Simulation summary

Formula	System	Method	Reactant Cr-O distance to the leaving group [Å]	Reactant Cr-N distance to the leaving group [Å]	Total Wiberg-Mayer bond order to the leaving ligand	q_Bader(LG), reactant (LG = leaving group) [e]	ΔE_elec for dissociation into unrelaxed fragments [kJ/mol]
the gas-phase reaction Cr(dmap)3 → Cr(dmap)2 + dmap	dmap: 1-dimethylamino-2-propoxo	PBE0-D3(BJ)	1.921	2.346	0.74	-0.65	474